1. trigonal Ba3SrTa2O9 in P-3m1, trigonal: r2SCAN principal component of the electric field gradient at the strontium site -7.93 ×10²¹ V/m², electric field gradient asymmetry η at the strontium nucleus 0.00, magnitude of the Sr quadrupole coupling constant 58.5 MHz, highest nuclear quadrupole resonance frequency of strontium 9.75 MHz, principal component of the electric field gradient at the tantalum site 7.82 ×10²¹ V/m², electric field gradient asymmetry η at the tantalum nucleus 0.00
2. monoclinic C2H6O6S2Zn in Cc, monoclinic: r2SCAN+rVV10 principal component of the electric field gradient at the zinc site -2.84 ×10²¹ V/m², electric field gradient asymmetry η at the zinc nucleus 0.39, magnitude of the Zn quadrupole coupling constant 8.37 MHz, highest nuclear quadrupole resonance frequency of zinc 2.44 MHz
3. Co9Si4B2 in I-42m: r2SCAN principal component of the electric field gradient at the silicon site 4.34 ×10²¹ V/m², electric field gradient asymmetry η at the silicon nucleus 0.04, principal component of the electric field gradient at the boron site 0.71 ×10²¹ V/m², electric field gradient asymmetry η at the boron nucleus 0.45, magnitude of the B quadrupole coupling constant 0.701 MHz, highest nuclear quadrupole resonance frequency of boron 0.362 MHz
4. tetragonal Sc3Rh2Cu in P4/mmm, tetragonal: r2SCAN principal component of the electric field gradient at the rhodium site 1.50 ×10²¹ V/m², electric field gradient asymmetry η at the rhodium nucleus 0.00, principal component of the electric field gradient at the copper site 0.83 ×10²¹ V/m², electric field gradient asymmetry η at the copper nucleus 0.00, magnitude of the Cu quadrupole coupling constant 4.43 MHz, highest nuclear quadrupole resonance frequency of copper 2.22 MHz
5. orthorhombic TiSnO4 in Cmmm, orthorhombic: r2SCAN principal component of the electric field gradient at the titanium site 2.92 ×10²¹ V/m², electric field gradient asymmetry η at the titanium nucleus 0.25, magnitude of the Ti quadrupole coupling constant 17.4 MHz, highest nuclear quadrupole resonance frequency of titanium 3.71 MHz, principal component of the electric field gradient at the tin site -5.36 ×10²¹ V/m², electric field gradient asymmetry η at the tin nucleus 0.45
6. orthorhombic La3NiRh2In2Sn in Amm2, orthorhombic: r2SCAN principal component of the electric field gradient at the indium site -5.25 ×10²¹ V/m², electric field gradient asymmetry η at the indium nucleus 0.32, magnitude of the In quadrupole coupling constant 98.0 MHz, highest nuclear quadrupole resonance frequency of indium 16.2 MHz, principal component of the electric field gradient at the tin site -9.20 ×10²¹ V/m², electric field gradient asymmetry η at the tin nucleus 0.80
7. tetragonal TiRuPtGa in I-4m2, tetragonal: r2SCAN principal component of the electric field gradient at the titanium site -0.88 ×10²¹ V/m², electric field gradient asymmetry η at the titanium nucleus 0.00, magnitude of the Ti quadrupole coupling constant 5.26 MHz, highest nuclear quadrupole resonance frequency of titanium 1.13 MHz, principal component of the electric field gradient at the ruthenium site 4.77 ×10²¹ V/m², electric field gradient asymmetry η at the ruthenium nucleus 0.00
8. monoclinic Co2RuTa4Se12 in C2/m, monoclinic: r2SCAN+rVV10 principal component of the electric field gradient at the cobalt site -4.76 ×10²¹ V/m², electric field gradient asymmetry η at the cobalt nucleus 0.59, magnitude of the Co quadrupole coupling constant 48.3 MHz, highest nuclear quadrupole resonance frequency of cobalt 9.99 MHz, principal component of the electric field gradient at the ruthenium site 11.7 ×10²¹ V/m², electric field gradient asymmetry η at the ruthenium nucleus 0.10